Task: estimate the r²SCAN+rVV10 result for hexagonal Ni-In-Sn compound Ni2InSn [P-6m2] (remark: doubtful).
Answer: energy of mixing from NiSn and NiIn in the P63/mmc structure -5.554 meV/atom